Al4Ga2PdY (P4/mmm, no. 123) was studied in r²SCAN, where its computed electronic band gap equals 0.0 eV. LiPbRhF6 (P-31c) was studied in HSE, where its computed electronic band gap equals 4.0 eV.